Simulation summary

Sc(acac)3 adsorbed on Al/Sc-terminated Al3Sc(111) precovered with 4.9 CH3 per nm² (2.03 nm² cell, acac: acetylacetonate) was studied in rev-vdW-DF2, where its max. C-O bond length (adsorbate) equals 1.51 Å.